Computed values

Calculations on a (110)-oriented surface of Hf2Pd2Au intermetallic (Cmcm, #63) (d_slab = 9.3 Å) with HSE03 yield a D(E) averaged from about 0.2 eV below to about 0.2 eV above E_F of 0.451 states/eV per atom.